{"compound": "Cu3Ni2Pt", "space_group": "R-3m", "method": "DFT (r2SCAN)", "a-axis length [Å]": 5.116, "unit-cell edge length c [Å]": 18.91, "mass per unit volume [g/cm3]": 11.70, "mean nearest-neighbour (NN) spacing [Å]": 2.534, "minimum interatomic distance [Å]": 2.532}